Relaxed structures from a DFT study of these cases:
- an As vacancy with added F near the interface of Al2O3 on As-terminated GaAs(001)
- an As vacancy near the interface of Al2O3 on As-terminated GaAs(001)

They can include metastable forms and reference structures, such as a clean host or a free molecule. Learned potentials proposed many of the starting structures, and made any amorphous part.

A periodic cell (Al56As55FGa48H4O78, charge +2), relaxed in r2SCAN:
242
Lattice="11.3358 0 0 0 11.3358 0 -0.0883 -0.3394 31.3893" pbc="T T T"
As 9.621 3.468 0.045
As 3.638 3.519 0.275
As 1.102 6.52 0.262
As 7.558 7.323 0.312
As 0.874 0.409 0.382
H 0.038 5.466 0.514
As 10.332 10.03 0.563
As 4.857 10.161 0.745
As 6.566 0.593 0.926
Ga 8.576 5.29 1.388
Ga 11.159 2.52 1.618
Ga 2.7 5.273 1.68
Ga 5.381 2.678 1.757
Ga 0.032 8.075 1.801
Ga 5.899 8.185 1.868
Ga 2.755 11.026 1.884
Ga 8.573 10.945 2.079
As 7.068 3.984 2.993
As 4.228 6.749 3.031
As 1.307 3.859 3.143
As 9.835 6.687 3.113
As 1.435 9.49 3.241
As 4.117 1.173 3.282
As 9.929 1.171 3.289
As 7.137 9.544 3.447
Ga 5.636 5.336 4.471
Ga 11.26 5.303 4.542
Ga 8.399 2.583 4.557
Ga 2.861 8.078 4.596
Ga -0.007 10.978 4.612
Ga 5.594 11.044 4.646
Ga 2.699 2.553 4.665
Ga 8.541 8.051 4.7
As 7.035 1.133 6.008
As 9.836 3.939 6.014
As 4.209 3.965 5.978
As 1.38 6.696 5.982
As 7.009 6.694 6.022
As 4.196 9.572 6.02
As 9.923 9.561 6.039
As 1.356 1.067 6.061
Ga 5.599 2.535 7.397
Ga 11.244 2.491 7.412
Ga 2.788 5.329 7.424
Ga 8.427 5.318 7.442
Ga 0.005 8.14 7.409
Ga 5.625 8.164 7.409
Ga 2.785 10.987 7.445
Ga 8.461 11.008 7.391
As 4.205 1.104 8.829
As 1.347 3.901 8.826
As 4.193 6.77 8.839
As 9.871 6.756 8.814
As 7.04 9.591 8.818
As 9.851 1.079 8.851
As 7.006 3.912 8.856
As 1.371 9.56 8.857
Ga 2.764 2.494 10.24
Ga 8.43 2.502 10.244
Ga 11.251 5.318 10.215
Ga 5.598 5.352 10.236
Ga 8.466 8.176 10.216
Ga 5.631 11.025 10.218
Ga 11.268 10.971 10.237
Ga 2.79 8.17 10.265
As 1.348 1.052 11.641
As 1.336 6.72 11.642
As 7.054 6.753 11.648
As 4.204 9.63 11.645
As 7.048 1.081 11.679
As 4.172 3.957 11.654
As 9.806 3.955 11.669
As 9.832 9.577 11.688
Ga 5.625 2.55 13.006
Ga 11.207 2.463 12.968
Ga 11.25 8.114 13.036
Ga 5.667 8.224 12.976
Ga 2.711 5.319 13.086
Ga 8.396 5.356 13.141
Ga 2.786 11.018 13.084
Ga 8.461 11.023 13.128
As 4.212 1.2 14.427
As 1.284 3.789 14.424
As 4.206 6.88 14.402
As 1.332 9.519 14.426
As 9.904 1.111 14.512
As 6.96 9.594 14.541
As 7.006 3.883 14.59
As 9.886 6.714 14.605
Ga 5.147 5.049 15.618
Ga 8.779 8.549 15.759
Ga 5.59 -0.169 15.883
Ga 2.728 2.468 15.928
Ga 11.205 5.078 15.93
Ga 2.789 8.233 15.896
Ga 0.101 11.028 15.873
Ga 8.417 2.386 16.031
As 1.889 6.117 16.991
As 3.672 10.22 17.165
As 9.567 10.241 17.202
As 1.841 0.62 17.377
As 3.658 4.371 17.381
As 6.967 1.033 17.52
As 10.012 3.569 17.467
H 5.88 2.128 17.679
H 1.478 6.364 18.422
F 7.449 6.383 18.451
Al 8.745 5.1 18.701
Al 10.015 9.758 19.474
Al 4.22 10.254 19.545
O 9.719 5.932 19.886
O 10.928 8.236 19.964
O 5.319 0.29 20.101
O 5.037 8.851 20.117
O 8.351 10.05 20.123
O 7.601 4.632 20.152
Al 6.937 6.341 20.175
O 2.521 10.346 20.158
Al 7.233 0.086 20.332
O 2.716 1.932 20.283
O 2.352 7.466 20.253
Al 1.446 0.545 20.449
Al 1.234 9.031 20.407
O 0.03 10.608 20.425
O 8.211 1.637 20.502
O 5.414 3.173 20.461
O 5.226 6.143 20.523
Al 4.417 1.728 20.636
O 0.249 1.975 20.606
O 0.522 4.639 20.621
Al 4.116 7.56 20.699
Al 7.168 3.069 20.838
O 2.925 4.608 20.829
Al 1.727 5.902 20.858
Al 1.603 3.223 20.982
O 7.888 7.55 20.953
Al 9.723 7.399 21.08
Al 9.961 1.65 21.241
Al 4.613 4.609 21.232
Al 10.212 4.789 21.15
Al 7.87 9.187 21.852
O 9.606 3.309 21.962
O 9.642 8.934 22.148
O 7.233 10.908 22.132
O 1.084 9.022 22.174
O 1.733 0.612 22.317
O 9.97 6.07 22.334
O 4.375 1.655 22.402
O 3.842 7.647 22.448
Al 10.972 10.158 22.406
O 10.136 0.427 22.469
O 6.999 2.877 22.607
O 1.429 6.343 22.554
O 1.482 3.442 22.915
O 4.892 4.49 22.922
Al 2.154 7.921 23.029
O 4.071 10.187 22.982
Al 3.365 0.349 23.072
O 6.707 8.517 23.164
Al 4.964 8.795 23.262
Al 8.557 3.061 23.422
Al 5.451 2.538 23.511
Al 1.337 1.797 23.624
Al 7.543 0.203 23.77
Al 1.374 5.06 23.786
Al 9.608 5.938 24.055
O 8.653 1.55 24.228
O 11.256 10.381 24.195
O 6.036 0.905 24.386
O 8.527 4.506 24.366
O 2.729 1.117 24.534
O 8.779 7.412 24.461
Al 10.062 0.42 24.602
O -0.049 1.836 24.647
O 2.829 5.581 24.649
O 8.697 10.417 24.583
Al 4.655 5.038 24.653
O 11.174 5.36 24.743
O 2.097 8.49 24.682
Al 6.761 7.663 24.838
O 4.966 8.238 24.942
O 4.975 3.288 25
O 6.329 5.921 25.032
Al 9.135 8.892 25.376
Al 0.811 9.529 25.408
Al 3.524 8.99 25.821
Al 7.53 4.873 25.861
Al 5.634 0.348 26.036
O 4.268 10.588 25.966
Al 2.872 0.542 26.233
O 7.585 8.524 26.274
O 10.756 8.751 26.29
Al -0.002 1.992 26.445
Al 2.809 6.013 26.445
O 1.923 10.351 26.428
O 10.319 0.513 26.524
O 4.237 5.038 26.539
Al 10.888 5.13 26.596
O 9.019 5.632 26.587
O 1.731 1.887 26.843
Al 4.771 3.367 26.777
O 7.025 0.049 26.948
O 4.484 1.501 26.872
O 10.619 3.466 27.013
O 6.606 3.809 26.982
O 1.225 5.574 27.014
O 3.217 7.679 26.987
Al 7.718 8.408 28.003
Al 11.143 8.675 28.121
Al 10.351 0.299 28.3
O 3.781 3.15 28.449
Al 8.859 5.682 28.376
O 7.434 6.737 28.483
Al 1.755 2.369 28.597
O 10.589 5.56 28.595
O 9.423 8.599 28.617
Al 6.97 0.138 28.668
O 11.228 1.758 28.731
O 1.08 7.622 28.691
O 0.214 10.33 28.679
Al 4.468 1.394 28.783
Al 6.862 3.569 28.764
Al 2.996 7.714 28.782
O 8.53 4.047 28.882
Al 1.089 5.741 28.946
O 5.17 -0.238 29.008
O 6.268 1.932 29.01
O 8.824 0.007 29.136
O 2.683 0.886 29.081
Al 10.549 3.516 29.077
O 2.955 5.899 29.104
O 1.065 3.895 29.178
O 7.123 9.532 29.244
O 4.872 7.793 29.301
O 5.703 4.851 29.414
O 2.973 9.433 29.389
Al 1.772 10.739 29.568
Al 3.946 4.489 29.66
Al 6.131 6.569 29.747
Al 4.79 9.548 29.75
Al 8.816 9.715 29.973
H 6.857 0.425 30.861

A periodic cell (Al56As55FGa48H4O78, charge +2), relaxed in r2SCAN:
242
Lattice="11.3358 0 0 0 11.3358 0 -0.0883 -0.3394 31.3893" pbc="T T T"
As 9.622 3.468 0.046
As 3.641 3.518 0.276
As 1.106 6.52 0.263
As 7.561 7.324 0.31
As 0.876 0.411 0.382
H 0.04 5.468 0.518
As 10.335 10.031 0.563
As 4.86 10.163 0.745
As 6.569 0.594 0.925
Ga 8.579 5.291 1.388
Ga 11.161 2.522 1.619
Ga 2.703 5.273 1.681
Ga 5.385 2.678 1.758
Ga 0.036 8.077 1.8
Ga 5.902 8.186 1.867
Ga 2.757 11.027 1.884
Ga 8.576 10.946 2.078
As 7.071 3.986 2.994
As 4.231 6.75 3.03
As 1.309 3.86 3.144
As 9.838 6.688 3.112
As 1.437 9.491 3.241
As 4.12 1.174 3.283
As 9.931 1.172 3.289
As 7.139 9.546 3.447
Ga 5.638 5.338 4.472
Ga 11.263 5.305 4.542
Ga 8.402 2.585 4.557
Ga 2.863 8.079 4.596
Ga -0.005 10.979 4.613
Ga 5.596 11.045 4.647
Ga 2.701 2.554 4.665
Ga 8.544 8.052 4.699
As 7.037 1.134 6.008
As 9.838 3.94 6.014
As 4.211 3.967 5.979
As 1.382 6.698 5.982
As 7.011 6.696 6.021
As 4.199 9.573 6.021
As 9.925 9.562 6.039
As 1.358 1.068 6.061
Ga 5.601 2.536 7.397
Ga 11.247 2.492 7.413
Ga 2.79 5.331 7.424
Ga 8.429 5.319 7.442
Ga 0.007 8.141 7.409
Ga 5.628 8.166 7.409
Ga 2.787 10.989 7.446
Ga 8.463 11.009 7.391
As 4.207 1.106 8.829
As 1.35 3.902 8.827
As 4.195 6.771 8.839
As 9.873 6.757 8.814
As 7.043 9.593 8.818
As 9.853 1.08 8.85
As 7.009 3.913 8.857
As 1.373 9.561 8.857
Ga 2.766 2.495 10.24
Ga 8.432 2.503 10.244
Ga 11.253 5.319 10.216
Ga 5.601 5.354 10.236
Ga 8.468 8.178 10.216
Ga 5.633 11.026 10.219
Ga 11.27 10.972 10.237
Ga 2.792 8.171 10.265
As 1.35 1.053 11.641
As 1.338 6.721 11.643
As 7.056 6.755 11.648
As 4.206 9.632 11.646
As 7.05 1.082 11.679
As 4.174 3.958 11.654
As 9.808 3.956 11.669
As 9.834 9.578 11.688
Ga 11.209 2.463 12.968
Ga 5.627 2.551 13.006
Ga 11.252 8.116 13.035
Ga 5.669 8.225 12.976
Ga 2.713 5.32 13.087
Ga 8.398 5.357 13.141
Ga 2.788 11.019 13.084
Ga 8.463 11.024 13.128
As 4.215 1.201 14.427
As 1.285 3.79 14.424
As 4.208 6.882 14.402
As 1.334 9.52 14.426
As 9.906 1.112 14.512
As 6.962 9.595 14.541
As 7.008 3.884 14.59
As 9.889 6.715 14.604
Ga 5.149 5.051 15.619
Ga 8.781 8.55 15.759
Ga 5.593 -0.167 15.884
Ga 2.73 2.469 15.928
Ga 11.207 5.079 15.93
Ga 2.791 8.234 15.896
Ga 0.103 11.029 15.874
Ga 8.419 2.387 16.031
As 1.891 6.119 16.991
As 3.675 10.222 17.165
As 9.569 10.241 17.203
As 1.843 0.621 17.378
As 3.659 4.372 17.381
As 6.971 1.035 17.52
As 10.014 3.57 17.467
H 5.885 2.131 17.68
H 1.48 6.364 18.422
F 7.45 6.383 18.452
Al 8.746 5.099 18.701
Al 10.015 9.758 19.475
Al 4.221 10.254 19.545
O 9.72 5.931 19.886
O 10.928 8.235 19.964
O 5.319 0.289 20.102
O 5.037 8.851 20.117
O 8.351 10.049 20.124
O 7.602 4.631 20.153
Al 6.937 6.34 20.175
O 2.521 10.345 20.159
Al 7.233 0.086 20.335
O 2.717 1.93 20.285
O 2.352 7.465 20.253
Al 1.446 0.543 20.45
Al 1.234 9.03 20.407
O 0.03 10.608 20.426
O 8.211 1.636 20.504
O 5.415 3.173 20.463
O 5.226 6.142 20.523
Al 4.418 1.728 20.637
O 0.25 1.974 20.607
O 0.522 4.638 20.622
Al 4.116 7.559 20.699
Al 7.168 3.069 20.84
O 2.925 4.607 20.83
Al 1.727 5.901 20.858
Al 1.603 3.222 20.983
O 7.889 7.548 20.954
Al 9.723 7.398 21.08
Al 9.961 1.649 21.242
Al 4.613 4.609 21.234
Al 10.212 4.788 21.15
Al 7.87 9.186 21.852
O 9.607 3.308 21.964
O 9.642 8.933 22.149
O 7.234 10.907 22.134
O 1.084 9.021 22.175
O 1.733 0.61 22.318
O 9.97 6.069 22.334
O 4.376 1.654 22.404
O 3.842 7.646 22.448
Al 10.973 10.158 22.407
O 10.136 0.426 22.47
O 7 2.876 22.609
O 1.43 6.341 22.554
O 1.483 3.44 22.915
O 4.894 4.493 22.922
Al 2.154 7.92 23.029
O 4.073 10.186 22.981
Al 3.366 0.348 23.072
O 6.708 8.516 23.164
Al 4.964 8.793 23.262
Al 8.559 3.061 23.424
Al 5.454 2.535 23.514
Al 1.337 1.795 23.625
Al 7.546 0.202 23.772
Al 1.376 5.059 23.786
Al 9.61 5.937 24.055
O 8.655 1.549 24.229
O 11.257 10.38 24.196
O 6.038 0.904 24.388
O 8.529 4.505 24.367
O 2.73 1.115 24.535
O 8.781 7.411 24.462
Al 10.064 0.419 24.605
O 2.83 5.58 24.649
O 8.698 10.416 24.585
O -0.047 1.834 24.65
Al 4.656 5.037 24.653
O 11.175 5.36 24.743
O 2.097 8.489 24.683
Al 6.761 7.662 24.839
O 4.967 8.237 24.942
O 4.975 3.287 24.999
O 6.331 5.92 25.034
Al 9.136 8.89 25.377
Al 0.812 9.528 25.409
Al 3.525 8.989 25.821
Al 7.532 4.873 25.863
Al 5.635 0.346 26.038
O 4.27 10.587 25.966
Al 2.874 0.541 26.233
O 7.585 8.522 26.275
O 10.757 8.751 26.291
Al 0 1.99 26.45
Al 2.809 6.012 26.445
O 1.926 10.349 26.428
O 10.32 0.51 26.526
O 4.237 5.036 26.539
Al 10.889 5.128 26.594
O 9.022 5.631 26.589
O 1.734 1.886 26.843
Al 4.772 3.365 26.777
O 7.028 0.048 26.949
O 4.486 1.499 26.872
O 10.62 3.465 27.012
O 6.607 3.808 26.982
O 1.225 5.573 27.015
O 3.217 7.677 26.987
Al 7.72 8.406 28.004
Al 11.144 8.674 28.122
Al 10.352 0.298 28.302
O 3.781 3.149 28.45
Al 8.861 5.68 28.378
O 7.435 6.735 28.483
Al 1.76 2.369 28.597
O 10.59 5.554 28.6
O 9.424 8.597 28.618
Al 6.972 0.136 28.669
O 11.23 1.758 28.727
O 1.08 7.62 28.692
O 0.216 10.329 28.68
Al 4.47 1.392 28.784
Al 6.863 3.568 28.764
Al 2.997 7.713 28.782
O 8.53 4.045 28.882
Al 1.09 5.74 28.948
O 5.171 -0.24 29.007
O 6.269 1.931 29.01
O 8.825 0.005 29.137
O 2.685 0.884 29.082
Al 10.552 3.517 29.076
O 2.956 5.899 29.105
O 1.068 3.893 29.179
O 7.124 9.53 29.245
O 4.873 7.791 29.301
O 5.704 4.85 29.414
O 2.974 9.431 29.39
Al 1.774 10.739 29.569
Al 3.947 4.488 29.66
Al 6.132 6.568 29.747
Al 4.791 9.546 29.751
Al 8.817 9.712 29.975
H 6.857 0.429 30.859

A periodic cell (Al56As55FGa48H4O78, charge +2), relaxed in r2SCAN:
242
Lattice="11.3358 0 0 0 11.3358 0 -0.0883 -0.3394 31.3893" pbc="T T T"
As 10.142 4.007 0.223
As 3.611 3.536 0.277
As 1.152 6.547 0.301
As 7.52 7.326 0.331
As 0.862 0.389 0.391
H 11.305 5.252 0.413
As 10.313 10.011 0.561
As 4.841 10.139 0.746
As 6.545 0.568 0.937
Ga 8.496 5.404 1.565
Ga 11.291 2.462 1.722
Ga 5.349 2.661 1.75
Ga 2.717 5.276 1.716
Ga 0.038 8.061 1.821
Ga 5.885 8.187 1.901
Ga 2.76 11.011 1.901
Ga 8.565 10.916 2.089
As 7.062 3.938 3.018
As 4.241 6.742 3.074
As 1.369 3.856 3.224
As 9.866 6.705 3.199
As 4.132 1.153 3.304
As 9.92 1.159 3.297
As 1.452 9.472 3.26
As 7.148 9.528 3.479
Ga 5.662 5.33 4.514
Ga 8.427 2.578 4.607
Ga 11.29 5.286 4.61
Ga 2.881 8.07 4.641
Ga 0.025 10.971 4.632
Ga 2.761 2.534 4.733
Ga 5.621 11.036 4.683
Ga 8.565 8.067 4.77
As 7.075 1.111 6.041
As 4.274 3.943 6.025
As 1.424 6.678 6.023
As 1.397 1.04 6.087
As 9.873 3.914 6.056
As 7.055 6.666 6.059
As 4.235 9.553 6.051
As 9.973 9.56 6.077
Ga 5.68 8.146 7.448
Ga 8.512 10.994 7.44
Ga 5.66 2.515 7.46
Ga 11.296 2.464 7.456
Ga 2.846 5.311 7.47
Ga 8.476 5.294 7.504
Ga 0.054 8.123 7.46
Ga 2.83 10.963 7.493
As 1.414 3.867 8.847
As 7.104 9.566 8.846
As 9.917 1.047 8.882
As 4.271 1.067 8.865
As 7.082 3.867 8.912
As 4.273 6.734 8.865
As 9.927 6.734 8.853
As 1.439 9.524 8.897
Ga 8.507 2.442 10.316
Ga 2.832 2.465 10.28
Ga -0.008 5.287 10.252
Ga 5.686 5.329 10.287
Ga 2.892 8.141 10.305
Ga 8.53 8.158 10.274
Ga -0.005 10.937 10.281
Ga 5.714 11 10.274
As 1.442 6.683 11.639
As 1.432 1.002 11.664
As 4.262 3.911 11.67
As 9.89 3.908 11.692
As 7.132 6.73 11.69
As 4.315 9.587 11.685
As 9.905 9.559 11.728
As 7.155 0.995 11.755
Ga 11.29 2.406 13.001
Ga 5.729 2.506 13.027
Ga 0.021 8.087 13.019
Ga 2.805 5.281 13.101
Ga 5.799 8.223 13.075
Ga 2.897 10.983 13.115
Ga 8.527 5.354 13.177
Ga 8.533 10.906 13.299
As 4.36 1.125 14.449
As 1.417 3.709 14.412
As 4.285 6.847 14.404
As 1.434 9.486 14.419
As 10.054 6.717 14.541
As 9.983 1.093 14.586
As 7.101 3.866 14.578
As 7.158 9.381 14.741
Ga 5.25 5.028 15.625
Ga -0.038 5.02 15.841
Ga 2.871 2.42 15.927
Ga 2.874 8.195 15.913
Ga 0.217 10.975 15.898
Ga 5.742 11.056 15.901
Ga 8.529 2.457 16.098
Ga 8.826 8.049 16.261
As 1.975 6.064 16.957
As 9.673 10.162 17.12
As 3.768 10.178 17.173
As 1.955 0.6 17.36
As 3.757 4.335 17.372
As 7.057 1.024 17.517
As 9.911 3.895 17.509
H 5.953 2.096 17.67
Al 8.904 6.086 17.975
H 1.549 6.294 18.391
F 7.122 6.157 18.527
Al 10.022 9.871 19.428
O 9.51 6.201 19.648
Al 4.206 10.286 19.569
O 10.932 8.331 19.938
O 5.28 0.355 20.06
O 8.363 10.138 20.09
O 2.31 7.526 20.231
O 2.503 10.427 20.15
Al 7.215 0.152 20.27
O 2.654 2.033 20.279
Al 7.008 6.249 20.278
O 4.98 8.915 20.253
Al 1.416 0.618 20.426
Al 1.229 9.1 20.387
O 0.012 10.686 20.427
O 8.164 1.698 20.511
O 0.184 2.01 20.548
O 5.385 3.235 20.461
O 0.282 4.732 20.55
Al 4.364 1.786 20.6
O 5.225 6.143 20.56
O 7.783 4.701 20.715
Al 4.091 7.543 20.693
O 2.779 4.706 20.766
Al 1.533 5.981 20.769
Al 7.124 3.112 20.933
Al 1.439 3.33 20.894
Al 9.777 4.838 20.851
O 7.8 7.656 20.918
Al 9.653 7.505 20.976
Al 9.915 1.705 21.243
Al 4.489 4.646 21.2
Al 7.818 9.242 21.815
O 9.598 3.319 21.99
O 9.83 6.108 22.141
O 9.598 8.988 22.122
O 7.18 10.95 22.095
O 1.066 9.09 22.156
O 1.677 0.643 22.291
O 4.333 1.624 22.369
O 3.795 7.626 22.449
Al 10.939 10.2 22.359
O 10.095 0.47 22.477
O 1.327 6.41 22.493
O 6.934 2.808 22.675
O 1.413 3.48 22.839
O 4.761 4.452 22.893
Al 3.294 0.35 23.037
Al 2.108 7.953 22.985
O 3.932 10.156 23.087
O 6.666 8.567 23.17
Al 4.914 8.798 23.222
Al 8.528 3.069 23.406
Al 5.379 2.504 23.507
Al 1.301 1.849 23.561
Al 7.492 0.233 23.738
Al 1.293 5.093 23.665
Al 9.534 5.956 23.85
O 11.2 10.39 24.167
O 8.607 1.569 24.254
O 8.482 4.537 24.33
O 5.969 0.874 24.389
O 8.739 7.395 24.43
Al 10.018 0.437 24.528
O 2.684 1.155 24.506
O 11.26 1.856 24.605
Al 4.572 5.025 24.6
O 11.083 5.381 24.621
O 2.735 5.575 24.59
O 8.643 10.434 24.56
O 2.032 8.464 24.67
Al 6.701 7.674 24.806
O 4.917 8.239 24.921
O 4.943 3.292 24.99
O 6.259 5.928 25.004
Al 9.091 8.894 25.315
Al 0.759 9.53 25.361
Al 7.486 4.902 25.808
Al 3.478 8.984 25.77
Al 5.587 0.326 26.03
O 4.207 10.581 26.008
Al 2.82 0.539 26.189
O 7.557 8.504 26.257
O 10.707 8.762 26.264
Al -0.028 2.002 26.372
Al 10.808 5.138 26.421
Al 2.713 6.036 26.354
O 1.846 10.369 26.393
O 10.284 0.551 26.516
O 4.124 5.032 26.503
O 8.98 5.603 26.612
Al 4.72 3.382 26.749
O 1.682 1.876 26.843
O 4.449 1.506 26.863
O 1.107 5.634 26.949
O 6.975 0.031 26.955
O 10.621 3.492 26.97
O 6.565 3.853 26.973
O 3.155 7.679 26.959
Al 7.708 8.399 27.982
Al 11.113 8.704 28.075
Al 10.314 0.338 28.279
O 3.751 3.151 28.445
Al 8.826 5.638 28.389
O 7.43 6.731 28.513
Al 1.725 2.37 28.578
O 9.406 8.617 28.605
Al 6.934 0.131 28.665
Al 6.825 3.566 28.73
O 10.536 5.52 28.697
O 1.025 7.63 28.682
Al 2.953 7.713 28.749
O 0.176 10.358 28.673
Al 4.438 1.393 28.754
O 11.161 1.801 28.777
Al 10.548 3.567 28.943
O 8.519 3.98 28.926
Al 1.035 5.752 28.86
O 5.138 -0.235 29.033
O 6.242 1.932 29.009
O 8.795 0.035 29.146
O 2.648 0.896 29.09
O 1.059 3.914 29.123
O 2.892 5.907 29.094
O 7.11 9.524 29.236
O 4.84 7.786 29.295
O 5.67 4.853 29.411
O 2.936 9.43 29.38
Al 1.742 10.744 29.54
Al 3.902 4.5 29.633
Al 6.102 6.567 29.743
Al 4.751 9.54 29.739
Al 8.807 9.729 29.943
H 6.842 0.383 30.87

A periodic cell (Al56As55FGa48H4O78, charge +2), relaxed in r2SCAN:
242
Lattice="11.3358 0 0 0 11.3358 0 -0.0883 -0.3394 31.3893" pbc="T T T"
As 9.603 3.484 0.05
As 3.602 3.516 0.299
As 1.082 6.528 0.269
As 7.534 7.343 0.325
As 0.859 0.443 0.377
H 0.021 5.48 0.556
As 10.325 10.064 0.58
As 4.843 10.194 0.744
As 6.556 0.624 0.906
Ga 8.566 5.32 1.395
Ga 11.145 2.568 1.632
Ga 2.691 5.306 1.684
Ga 5.37 2.703 1.756
Ga 0.028 8.104 1.802
Ga 5.883 8.225 1.879
Ga 2.74 11.068 1.883
Ga 8.559 10.992 2.078
As 7.048 4.029 2.987
As 4.21 6.795 3.032
As 9.82 6.734 3.112
As 1.293 3.908 3.153
As 1.419 9.536 3.239
As 4.103 1.214 3.282
As 9.912 1.219 3.292
As 7.122 9.596 3.447
Ga 5.623 5.391 4.47
Ga 11.248 5.363 4.543
Ga 8.384 2.645 4.553
Ga 2.848 8.134 4.596
Ga 11.317 11.031 4.612
Ga 5.582 11.1 4.646
Ga 2.69 2.604 4.665
Ga 8.531 8.108 4.699
As 7.014 1.204 6
As 4.192 4.029 5.974
As 9.814 4.01 6.006
As 1.362 6.765 5.979
As 6.992 6.759 6.016
As 4.179 9.637 6.015
As 9.906 9.626 6.038
As 1.338 1.129 6.058
Ga 5.585 2.61 7.396
Ga 11.226 2.569 7.399
Ga 2.772 5.403 7.416
Ga 8.412 5.395 7.441
Ga -0.007 8.214 7.409
Ga 5.613 8.239 7.4
Ga 2.773 11.058 7.443
Ga 8.445 11.089 7.379
As 4.187 1.186 8.823
As 9.826 1.171 8.835
As 1.322 3.985 8.811
As 9.854 6.841 8.811
As 4.172 6.855 8.823
As 7.019 9.683 8.8
As 6.987 3.998 8.855
As 1.356 9.642 8.854
Ga 2.738 2.583 10.222
Ga 8.415 2.596 10.243
Ga 5.576 5.45 10.225
Ga 11.236 5.405 10.211
Ga 8.454 8.288 10.197
Ga 5.617 11.114 10.214
Ga 11.251 11.075 10.213
Ga 2.781 8.255 10.262
As 1.32 1.15 11.626
As 4.131 4.057 11.624
As 1.32 6.815 11.634
As 7.03 6.881 11.612
As 4.186 9.729 11.644
As 7.029 1.177 11.674
As 9.791 4.05 11.668
As 9.817 9.702 11.665
Ga 11.196 2.559 12.976
Ga 5.582 2.656 12.969
Ga 11.244 8.249 12.997
Ga 5.661 8.337 12.976
Ga 2.684 5.407 13.085
Ga 8.372 5.497 13.094
Ga 2.754 11.12 13.07
Ga 8.467 11.149 13.131
As 4.166 1.306 14.396
As 1.248 3.89 14.442
As 4.189 6.983 14.377
As 1.315 9.626 14.433
As 6.965 4.03 14.486
As 9.884 6.863 14.538
As 6.96 9.728 14.545
As 9.889 1.242 14.55
Ga 5.126 5.151 15.588
Ga 8.785 8.662 15.726
Ga 5.611 0.017 15.852
Ga 2.72 2.575 15.94
Ga 11.146 5.227 15.899
Ga 2.788 8.319 15.883
Ga 0.094 11.137 15.897
Ga 8.369 2.623 15.968
As 1.864 6.224 16.967
As 3.754 10.277 17.143
H 5.752 2.484 17.32
As 9.521 10.354 17.271
As 1.892 0.654 17.408
As 6.839 1.398 17.438
As 9.751 3.986 17.415
As 3.645 4.482 17.366
H 1.464 6.489 18.397
F 7.304 6.921 18.727
Al 8.446 5.447 18.834
Al 10.625 9.604 19.179
O 7.536 9.847 19.521
Al 4.371 10.204 19.518
O 9.67 6.205 19.792
O 11.256 8.152 19.947
Al 6.943 8.271 19.887
O 5.169 8.681 20.065
O 5.368 0.233 20.185
O 8.178 4.298 20.209
O 2.72 10.283 20.174
O 2.768 1.917 20.261
O 2.474 7.388 20.283
Al 1.564 0.527 20.371
O 5.513 3.131 20.431
O 0.241 10.551 20.366
Al 7.201 -0.113 20.491
O 0.291 1.897 20.537
O 5.218 6.053 20.529
Al 1.513 8.95 20.484
O 8.257 1.387 20.559
Al 4.47 1.717 20.622
O 0.395 4.616 20.562
Al 7.28 2.928 20.785
O 2.876 4.544 20.808
Al 1.662 5.846 20.794
Al 4.202 7.377 20.774
Al 1.551 3.214 20.916
Al 9.933 4.739 20.925
Al 9.771 7.446 21.078
Al 10.022 1.59 21.244
Al 4.64 4.583 21.169
O 7.947 7.824 21.242
O 9.703 3.193 22.014
O 9.903 8.979 22.096
O 9.91 5.989 22.219
O 1.294 9.02 22.222
O 7.442 10.665 22.204
O 1.767 0.515 22.275
O 4.388 1.624 22.384
Al 11.218 10.174 22.384
O 10.293 0.387 22.483
O 1.401 6.293 22.511
O 3.888 7.624 22.52
O 7.044 2.765 22.579
Al 8.176 8.986 22.658
O 1.476 3.369 22.861
O 4.857 4.364 22.9
Al 3.409 0.301 23.042
O 4.226 10.194 22.962
Al 2.185 7.788 23.096
Al 5.457 2.561 23.447
Al 8.602 2.986 23.399
Al 4.939 8.755 23.403
O 6.676 8.464 23.543
Al 1.346 1.734 23.563
Al 1.334 4.977 23.707
Al 7.546 0.158 23.789
Al 9.62 5.877 23.932
O 8.693 1.451 24.22
O -0.013 10.333 24.208
O 8.508 4.456 24.335
O 9.027 7.484 24.276
O 6.043 0.85 24.363
O 8.697 10.22 24.447
Al 10.136 0.363 24.505
O 2.723 1.045 24.502
O -0.013 1.785 24.626
Al 4.595 4.943 24.617
O 2.784 5.538 24.596
O 11.153 5.277 24.685
O 2.041 8.379 24.743
O 5.001 3.224 24.994
O 6.279 5.861 25.088
Al 6.486 7.613 25.118
O 4.786 8.159 25.081
Al 9.154 8.78 25.427
Al 0.781 9.448 25.443
Al 7.522 4.8 25.831
Al 3.389 8.984 25.935
O 4.245 10.546 25.943
Al 5.613 0.302 26
Al 2.863 0.496 26.203
O 7.62 8.359 26.327
Al -0.013 1.932 26.415
Al 2.757 5.982 26.401
O 10.738 8.71 26.355
O 1.941 10.255 26.444
O 10.322 0.431 26.479
O 4.16 4.965 26.5
Al 10.863 5.068 26.526
O 8.997 5.598 26.562
O 1.718 1.808 26.835
Al 4.755 3.319 26.764
O 7.006 -0.065 26.897
O 4.471 1.45 26.851
O 10.602 3.411 26.965
O 6.584 3.768 26.98
O 1.179 5.544 26.992
O 3.153 7.616 27.049
Al 7.737 8.322 28.08
Al 11.132 8.62 28.18
Al 10.338 0.24 28.263
O 3.786 3.091 28.445
Al 8.841 5.593 28.355
O 7.426 6.654 28.522
Al 6.952 0.06 28.624
Al 1.728 2.301 28.585
O 10.561 5.477 28.602
O 11.197 1.709 28.697
O 1.05 7.553 28.735
O 9.419 8.545 28.678
O 0.209 10.286 28.688
Al 4.455 1.329 28.756
Al 6.842 3.5 28.754
O 8.519 3.952 28.844
Al 2.964 7.637 28.834
Al 1.06 5.673 28.93
O 5.148 -0.312 28.964
O 6.261 1.853 28.971
O 8.806 -0.043 29.095
O 2.673 0.835 29.085
Al 10.526 3.47 29.057
O 2.924 5.827 29.128
O 1.048 3.831 29.156
O 4.852 7.733 29.331
O 7.114 9.488 29.253
O 5.692 4.786 29.429
O 2.944 9.373 29.417
Al 1.759 10.698 29.594
Al 3.927 4.424 29.664
Al 6.11 6.504 29.785
Al 4.762 9.498 29.761
Al 8.802 9.702 30.004
H 6.831 0.454 30.837
